DFT results

With r2SCAN+rVV10, we obtain for one Cl2 molecule in Si36F8O68 model of FSG (SiOF) containing 7 atom % F (at the transition state in the bottleneck of one simulation cell, within a ring of 8 Si and 8 O, centered 2.44 Å from the nearest atom of the unperturbed glass, shortest contact Cl···O 2.84 Å) (remark: the glass is a bond-switching model) a harmonic wavenumber of the guest with the glass held still (highest mode) of 560 cm-1, a harmonic wavenumber of the guest with the glass held still (2nd highest mode) of 210 cm-1, a harmonic wavenumber of the guest with the glass held still (3rd highest mode) of 200 cm-1, a harmonic wavenumber of the guest with the glass held still (4th highest mode) of 150 cm-1 and a harmonic wavenumber of the guest with the glass held still (5th highest mode) of 80 cm-1.
Calculations on one CH4 molecule in H-free a-SiO_xC_y with 9 at.% C (cell composition Si42C10O64) (most stable site in a single supercell, center 3.15 Å from the nearest unperturbed host atom, shortest guest–host distance d(H–O) = 2.77 Å, static) with r2SCAN+rVV10 (remark: the glass is a bond-switching model) yield a harmonic wavenumber of the guest with the glass held still (highest mode) of 3140 cm-1, a harmonic wavenumber of the guest with the glass held still (2nd highest mode) of 3120 cm-1, a harmonic wavenumber of the guest with the glass held still (3rd highest mode) of 3100 cm-1, a harmonic wavenumber of the guest with the glass held still (4th highest mode) of 3000 cm-1, a harmonic wavenumber of the guest with the glass held still (5th highest mode) of 1540 cm-1 and a harmonic wavenumber of the guest with the glass held still (6th highest mode) of 1540 cm-1.
With r2SCAN+rVV10, we obtain for one NH3 molecule in Si27C18O45H54 model of porous organosilicate glass (SiCOH) with two methyls for every three silicon atoms (static geometry at the minimum-energy site of one simulation cell, centre 2.71 Å from the closest atom of the guest-free glass, closest contact H···H = 2.30 Å) (remark: the glass is a bond-switching model) a harmonic wavenumber of the guest with the glass held still (highest mode) of 3550 cm-1, a harmonic wavenumber of the guest with the glass held still (2nd highest mode) of 3540 cm-1, a harmonic wavenumber of the guest with the glass held still (3rd highest mode) of 3430 cm-1, a harmonic wavenumber of the guest with the glass held still (4th highest mode) of 1660 cm-1, a harmonic wavenumber of the guest with the glass held still (5th highest mode) of 1640 cm-1 and a harmonic wavenumber of the guest with the glass held still (6th highest mode) of 1100 cm-1.
Calculations on one NO molecule in Si32C16O48H32 model of organosilicate glass (SiCOH) in which one bridge in four is CH2 (most stable site in a single supercell, center 2.3 Å from the nearest unperturbed host atom, shortest guest–host distance d(N–H) = 2.57 Å, static) with r2SCAN+rVV10 (remark: the glass is a bond-switching model; the search can miss sites where the gas takes an electron or reacts) yield a harmonic wavenumber of the guest with the glass held still (highest mode) of 1990 cm-1, a harmonic wavenumber of the guest with the glass held still (2nd highest mode) of 150 cm-1, a harmonic wavenumber of the guest with the glass held still (3rd highest mode) of 130 cm-1, a harmonic wavenumber of the guest with the glass held still (4th highest mode) of 110 cm-1, a harmonic wavenumber of the guest with the glass held still (5th highest mode) of 90 cm-1 and a harmonic wavenumber of the guest with the glass held still (6th highest mode) of 50 cm-1.
With r2SCAN+rVV10, we obtain for one H2O molecule in glassy Al2SiO5 (most stable site in a single supercell, center 2.35 Å from the nearest unperturbed host atom, shortest guest–host distance d(H–O) = 1.55 Å, static) (remark: a learned potential made the glass; for the intact gas, which may also react with the glass) a harmonic wavenumber of the guest with the glass held still (highest mode) of 3680 cm-1, a harmonic wavenumber of the guest with the glass held still (2nd highest mode) of 2620 cm-1, a harmonic wavenumber of the guest with the glass held still (3rd highest mode) of 1630 cm-1, a harmonic wavenumber of the guest with the glass held still (4th highest mode) of 910 cm-1, a harmonic wavenumber of the guest with the glass held still (5th highest mode) of 850 cm-1 and a harmonic wavenumber of the guest with the glass held still (6th highest mode) of 510 cm-1.
Calculations on one Ne atom in hydrogenated amorphous silicon (a-Si:H) containing 10% hydrogen (H12Si108 supercell) (one cell's bottleneck, TS, ring atoms: 8 Si, center to nearest atom of undisturbed glass: 1.15 Å, shortest contact: Ne–H 2.02 Å) with r2SCAN+rVV10 (remark: a learned potential made the glass; the top is approximate, as no saddle converged) yield a harmonic wavenumber of the guest with the glass held still (highest mode) of 360 cm-1 and a harmonic wavenumber of the guest with the glass held still (2nd highest mode) of 250 cm-1.
With r2SCAN+rVV10, we obtain for one He atom in Si44N62H26 model of a-SiN:H with 20% hydrogen content (most stable site in a single supercell, center 2.69 Å from the nearest unperturbed host atom, shortest guest–host distance d(He–H) = 2.69 Å, static) (remark: the glass is a bond-switching model) a harmonic wavenumber of the guest with the glass held still (highest mode) of 70 cm-1.
Calculations on one CO molecule in amorphous SiO2 with one OH group to six Si (modelled as Si36O75H6) (at one cell's bottleneck, in a ring of 12 Si and 12 O atoms, centred 0.5 Å from the nearest atom of the undisturbed glass, closest contact C to H 2.50 Å, at the transition state) with r2SCAN+rVV10 (remark: the glass is a bond-switching model; the top is approximate, as no saddle converged) yield a harmonic wavenumber of the guest with the glass held still (highest mode) of 2190 cm-1, a harmonic wavenumber of the guest with the glass held still (2nd highest mode) of 260 cm-1, a harmonic wavenumber of the guest with the glass held still (3rd highest mode) of 200 cm-1, a harmonic wavenumber of the guest with the glass held still (4th highest mode) of 130 cm-1 and a harmonic wavenumber of the guest with the glass held still (5th highest mode) of 60 cm-1.
Calculations on one He atom in glassy Si3N4 (at the transition state in the bottleneck of one simulation cell, within a ring of 4 Si and 4 N, centered 1.39 Å from the nearest atom of the unperturbed glass, shortest contact He···N 2.04 Å) with r2SCAN+rVV10 (remark: a learned potential made the glass) yield a harmonic wavenumber of the guest with the glass held still (highest mode) of 960 cm-1 and a harmonic wavenumber of the guest with the glass held still (2nd highest mode) of 550 cm-1.
With r2SCAN+rVV10, we obtain for one H2 molecule in densified a-SiO2 (at the transition state in the bottleneck of one simulation cell, within a ring of 8 Si and 8 O, centered 1.92 Å from the nearest atom of the unperturbed glass, shortest contact H···O 2.18 Å) (remark: the glass is a bond-switching model) a harmonic wavenumber of the guest with the glass held still (highest mode) of 4480 cm-1, a harmonic wavenumber of the guest with the glass held still (2nd highest mode) of 850 cm-1, a harmonic wavenumber of the guest with the glass held still (3rd highest mode) of 640 cm-1, a harmonic wavenumber of the guest with the glass held still (4th highest mode) of 490 cm-1 and a harmonic wavenumber of the guest with the glass held still (5th highest mode) of 190 cm-1.
With r2SCAN+rVV10, we obtain for one H2O molecule in glassy Zr2Al2O7 (most stable site in a single supercell, center 2.06 Å from the nearest unperturbed host atom, shortest guest–host distance d(H–O) = 1.32 Å, static) (remark: a learned potential made the glass; bonds of the glass change; for the intact gas, which may also react with the glass) a harmonic wavenumber of the guest with the glass held still (highest mode) of 3650 cm-1, a harmonic wavenumber of the guest with the glass held still (2nd highest mode) of 1680 cm-1, a harmonic wavenumber of the guest with the glass held still (3rd highest mode) of 1440 cm-1, a harmonic wavenumber of the guest with the glass held still (4th highest mode) of 1230 cm-1, a harmonic wavenumber of the guest with the glass held still (5th highest mode) of 820 cm-1 and a harmonic wavenumber of the guest with the glass held still (6th highest mode) of 740 cm-1.
With r2SCAN+rVV10, we obtain for one Cl2 molecule in hydrogenated a-SiCN containing 21 atom % H (Si46N32C26H28 supercell) (most stable site in a single supercell, center 1.98 Å from the nearest unperturbed host atom, shortest guest–host distance d(Cl–H) = 2.28 Å, static) (remark: the glass is a bond-switching model; for the intact gas, which may also react with the glass) a harmonic wavenumber of the guest with the glass held still (highest mode) of 290 cm-1, a harmonic wavenumber of the guest with the glass held still (2nd highest mode) of 220 cm-1, a harmonic wavenumber of the guest with the glass held still (3rd highest mode) of 180 cm-1, a harmonic wavenumber of the guest with the glass held still (4th highest mode) of 130 cm-1, a harmonic wavenumber of the guest with the glass held still (5th highest mode) of 90 cm-1 and a harmonic wavenumber of the guest with the glass held still (6th highest mode) of 90 cm-1.